Simulation summary

formula & case & functional & restoring force on AlF at 12.34 fs [eV/Å] & restoring force on AlF at 24.54 fs [eV/Å] & restoring force on AlF at 40.47 fs [eV/Å] & restoring force on AlF at 69.89 fs [eV/Å] & restoring force on AlF at 112.39 fs [eV/Å] & restoring force on AlF at 167.96 fs [eV/Å] \\
\hline
clean Al(111) + 3.6 F/nm² & recoil ejection of AlF from the surface, outward-normal kick to the whole AlF group, 3 Al-Al and 2 Al-F bonds to the surface, Al 1.57 Å below the highest atom, 0.83 nm² cell, 0 K, one trajectory, 5.645 eV recoil & r²SCAN molecular dynamics & 3.33 & 3.45 & 2.79 & 0.71 & 0.34 & 0.05 \\